Calculations on an O atom (bonded to 1 In, 1 Ga and 2 Zn; 3.96 Å from the defect) at an O vacancy (charge +2; the missing O was bonded to 1 In, 1 Ga and 2 Zn; nearest metals Zn at 1.7 Å, In at 2.3 Å, Ga at 2.5 Å, Zn at 3.1 Å and Zn at 3.3 Å) in amorphous In-Ga-Zn oxide (In:Ga:Zn = 1:1:2) with r2SCAN (remark: such values missed their lab check; a learned potential made the glass; includes a lasting rearrangement of the glass) yield a ¹⁷O quadrupole coupling C_Q (eQV_zz/h) of 2.63 MHz and a ηQ of 0.85.
With ωB97M-V//r2SCAN+rVV10, we obtain for the reaction O-TaCl4* + H2O → O-TaCl3(OH)* + HCl (co-reactant's ligand exchange; following O-H* + TaCl5 → O-TaCl4* + HCl; the grafted Ta is bonded to one O and one OH of the surface) on amorphous InGaZnO4 with 6.9 OH/nm² (slab model with a 1.16 nm² lateral cell) (remark: r2SCAN+rVV10 missed its lab check on barriers; a higher saddle may lie on the way; one patch of a glass that a learned potential made) a transition-state energy relative to the separated reactants of 0.09 eV and an Ea,rev (from an intermediate) of 0.29 eV.
Calculations on an O atom (bonded to C, and to Hf of the surface) of intact adsorbed acetic acid on clean m-HfO2(-111) (surface concentration Γ = 0.76 nm⁻²) with PBEsol ΔSCF on r2SCAN+rVV10 geometries (remark: its lab check passed, but had no case like this; at best metastable, as a reacted form is lower) yield a BE(O 1s) relative to E_vac of the surface prior to adsorption (single-line experimental calibration) of 536.37 eV and an oxygen 1s core-electron binding energy shift (ΔCEBE) from the same level in the substrate of 0.72 eV.
Calculations on a 5-layer stack of WSe2 in AbA CaC BcB CaC AbA stacking (stacking listed bottom to top, anions in uppercase) with optB86b-vdW (remark: not checked against measurements) yield a valence band maximum with respect to the top-surface vacuum level of -5.110 eV and an E_CBM − E_vac (top side) of -4.025 eV.
Calculations on an O atom (bonded to 2 In and 1 Zn; 3.60 Å from the defect) at an O vacancy (charge 0; the missing O was bonded to 1 In, 1 Ga and 2 Zn; nearest metals Ga at 1.8 Å, Zn at 1.9 Å, Zn at 2.4 Å, In at 2.5 Å and In at 3.4 Å) in amorphous mixed oxide of indium, gallium and zinc in the atomic proportions 3:1:2 with LAK on r2SCAN geometries (remark: such values missed their lab check; a learned potential made the glass) yield a ¹⁷O quadrupole coupling C_Q (eQV_zz/h) of 4.94 MHz.
With HSE06 on r2SCAN geometries, we obtain for an O atom (bonded to 3 In and 1 Zn; 3.33 Å from the defect) at an O vacancy (charge 0; the missing O was bonded to 2 In and 2 Zn; nearest metals In at 1.8 Å, Zn at 2.0 Å, Zn at 2.1 Å, In at 2.4 Å and Zn at 3.2 Å) in amorphous mixed oxide of indium, gallium and zinc in the atomic proportions 3:1:1 (remark: such values missed their lab check; a learned potential made the glass) a ¹⁷O quadrupole coupling C_Q (eQV_zz/h) of 2.30 MHz.
Calculations on HCO(a) → CH(a) + O(a) on the W(110) facet with rev-vdW-DF2 yield a dTS(C-O), breaking bond of 1.81 Å, a ν‡ (magnitude of the imaginary frequency, fixed slab) of 449 cm^-1, a transition-state net Bader charge of the adsorbate of -1.49 e and a zero-point energy correction to the forward activation energy of -0.05 eV.
Calculations on an isolated Mo⁰–Tc⁰ atom pair (lowest electronic state found, head-on collision, vs. center-of-mass energy) with scalar-relativistic ωB97M-V (remark: not checked against measurements) yield a closest-approach distance at 1 eV of 1.649 Å, a closest-approach distance at 3 eV of 1.590 Å, a closest-approach distance at 10 eV of 1.475 Å, a closest-approach distance at 30 eV of 1.318 Å, a closest-approach distance at 100 eV of 1.106 Å and a closest-approach distance at 300 eV of 0.902 Å.
With scalar-relativistic CCSD(T), we obtain for an isolated Xe⁰–Lu⁰ atom pair (most stable electronic state found, E = 0 for the dissociated atoms) (remark: not checked against measurements) a pair interaction energy at an interatomic distance of 1.3 Å of 96.12 eV, a pair interaction energy at an interatomic distance of 1.4 Å of 67.52 eV, a pair interaction energy at an interatomic distance of 1.5 Å of 47.92 eV, a pair interaction energy at an interatomic distance of 1.6 Å of 33.95 eV, a pair interaction energy at an interatomic distance of 1.8 Å of 17.39 eV and a pair interaction energy at an interatomic distance of 2 Å of 9.056 eV.
Calculations on thermal ALD of MoSi2 on Si-terminated tetragonal MoSi2(112) from MoI4, then SiCl4, then H2 (doses: 10 Pa for 2 s then 100 Pa for 10 s then 100 Pa for 10 s, with 5 s purges) with a mean-field microkinetic model on RPBE//rev-vdW-DF2 (worse than guessing on published processes) (remark: this model missed its lab check; growth from the precursor alone may be false; unlimited, CVD-like growth from an endless supply of gas, off the film's composition; not yet steady) yield a net Mo growth per cycle at 300 °C of 0.33 atoms/nm² and a net Si growth per cycle at 300 °C of 0.00 atoms/nm².
With r2SCAN, we obtain for F on S's site in 2H-MoS2 (P63/mmc) (2H polytype, at the measured lattice, charge -1) a net Bader charge of one molybdenum atom located 3.5 Å from the centre of the defect of 1.24 e, a net Bader charge of one sulfur atom located 3.8 Å from the centre of the defect of -0.62 e, a net Bader charge of one sulfur atom located 4.1 Å from the centre of the defect of -0.63 e and a mean Bader charge per atom for 2 S atoms lying 4.8 Å from the defect center of -0.65 e.
Calculations on an isolated B⁰–Ta⁰ atom pair (lowest electronic state found, head-on collision, vs. center-of-mass energy) with scalar-relativistic CCSD(T) (remark: not checked against measurements; lacks spin-orbit coupling, which matters here; less sure, as one determinant describes the pair poorly) yield a closest-approach distance at 1 eV of 1.498 Å, a closest-approach distance at 3 eV of 1.409 Å and a closest-approach distance at 10 eV of 1.256 Å.
Calculations on a free-standing (110) film of 3 cation layers cut from α-PbO2-type (Pbcn) TiO2 (indexed on a 4.5 × 5.5 × 4.9 Å cell, bare) with one-shot HSE06 on r2SCAN+rVV10 orbitals and geometries (remark: not checked against measurements; one-shot gaps come out too wide in this compound; the k-mesh can miss a band edge) yield a χ (mean of both faces) of 3.69 eV and a computed bandgap energy (counting any surface states) of 4.63 eV.
Calculations on an O atom (in a molecule with no bond to the surface; bonded to C; accepting an H bond from O) of intact adsorbed HCOOH on Si(100)-(2×1) with every dimer capped by one OH and one H, the OH groups aligned on one side of the row (surface concentration Γ = 0.85 nm⁻²) with r2SCAN ΔSCF on r2SCAN+rVV10 geometries (remark: not checked against measurements; at best metastable, as a reacted form is lower) yield an O 1s CLS in the initial-state approximation, relative to O bonded to C in isolated HCOOH molecules of 0.04 eV.
With HSE06, we obtain for an N DB with two Si back bonds and one Ga back bond near the Si3N4/GaN interfaces on the polar faces (1.1 Å into amorphous Si3N4 from interface 1 (Ga face, (0001), of GaN)) (remark: one site in one model; this method missed its lab check) a (+1/0) charge transition level above the VBM of GaN of 1.29 eV, a thermodynamic transition level (+1/0), energy below the conduction band edge of GaN of 1.92 eV, a (+1/0) charge transition level above the a-Si3N4 VBM of 0.80 eV, a (+1/0) charge transition level below the CBM of amorphous Si3N4 of 3.65 eV, a (0/-1) charge transition level above the VBM of GaN of 1.55 eV and a thermodynamic transition level (0/-1), energy below the conduction band edge of GaN of 1.66 eV.
Calculations on an O atom (bonded to 3 In and 1 Zn at 2.05 to 2.19 Å) in In-Zn-O in the amorphous phase (In:Zn at. ratio 5:1) (defect-free, melt-quenched sample 2) with r2SCAN with semicore states (remark: such values missed their lab check; a learned potential made the glass) yield a ¹⁷O quadrupole coupling C_Q (eQV_zz/h) of -1.62 MHz.
Calculations on the Σ59 (3 3 10)[1-10] symmetric tilt grain boundary in bcc Ta with LAK + Landauer transport (remark: the same calculation in r2SCAN missed its lab check; may include another fault beside the boundary; may depend on the cell's size) yield a specific resistance (resistance × area) of 1.10 fΩ m², an average electron reflection coefficient of 64.6 % and a Landauer conductance divided by cross-sectional area of 0.5888 ×10¹⁵ S/m².
With HSE06 on r2SCAN geometries, we obtain for an O atom (bonded to 3 In; to 4 In without the defect; 2.81 Å from the defect) at an O vacancy holding two H (charge +2; as one H on metal and a hydroxyl; the missing O was bonded to 4 In; nearest metals In at 2.0 Å, In at 2.3 Å, In at 2.4 Å, In at 3.0 Å and In at 3.7 Å) in a-In2O3 (remark: such values missed their lab check; a learned potential made the glass) a ¹⁷O quadrupole coupling C_Q (eQV_zz/h) of -3.58 MHz.
With PBE0-D3(BJ)//ωB97X-D3(BJ), we obtain for gaseous SeOF2 (name: difluorooxoselenium) (remark: not checked against measurements) a vertical IP of 12.15 eV, an adiabatic ionization energy of 11.74 eV, an electron affinity at the fixed neutral geometry of 0.11 eV and an anion vertical detachment energy of 3.76 eV.
With r2SCAN, we obtain for an O atom (bonded to 1 In and 3 Zn; 3.43 Å from the defect) at an O vacancy (charge 0; the missing O was bonded to 3 In and 1 Zn; nearest metals In at 2.0 Å, In at 2.0 Å, In at 2.7 Å, Zn at 2.7 Å and Zn at 2.9 Å) in In-Zn-O in the amorphous phase (In:Zn at. ratio 1:3) (remark: such values missed their lab check; a learned potential made the glass; it may ionize in a larger cell) a ¹⁷O quadrupole coupling C_Q (eQV_zz/h) of 3.98 MHz and a ηQ of 0.40.
With ωB97X-D3(BJ), we obtain for the transition state for gas-phase ligand exchange between AlCl3 and Si2H6 to give AlHCl2 and SiH3SiH2Cl (singlet PES) an imaginary frequency ν‡ (absolute value) of 261 cm^-1, a length of the additional Al-Si bond between the two reactants of 2.89 Å, a Mayer bond order of the extra aluminum–silicon bond connecting the two reactant fragments of 0.18 and a Σq_Hirshfeld (atoms of reactant 1) of -0.05 e.
With LAK on r2SCAN geometries, we obtain for a Ga atom (neighbours O at 1.86, 1.89, 2.01 and 2.07 Å; nearest metal Zn at 2.84 Å; 1.97 Å from the defect) with the most spin in its sphere at an O vacancy (charge +1; the missing O was bonded to 1 Ga and 3 Zn; nearest metals Ga at 2.0 Å, Zn at 2.1 Å, Zn at 2.3 Å, Zn at 2.4 Å and Zn at 3.5 Å) in Ga-Zn-O in the amorphous phase (Ga:Zn at. ratio 1:2) (remark: a learned potential made the glass; this form is never the stable one in HSE06) a spin-up minus spin-down s-electron count in the atomic PAW sphere of 0.077 electrons, a p-projected spin density integrated over the atomic PAW sphere of 0.064 electrons and a d-projected spin population within the atomic PAW sphere of 0.004 electrons.
Calculations on the H–vacancy complex (H_i–Va_O) in HZO (Pc, No. 7) (polar o-phase, alternating Hf/Zr (001) layers, q = -1, 4-coordinate O site, defect point group C1) with r2SCAN yield a hydrogen–hafnium bond distance in the defect center of 1.981 Å and a net μ_spin of 0 Bohr magnetons.
Calculations on the gas-phase dissociative electron attachment e⁻ + CH2FCH=CH2 → CH2FCCH2⁻ (as loosely held pieces) + H (parent molecule: 3-fluoropropene) with PBE0-D3(BJ)//ωB97X-D3(BJ) (remark: not checked against measurements) yield a thermochemical threshold at 0 K of 2.45 eV.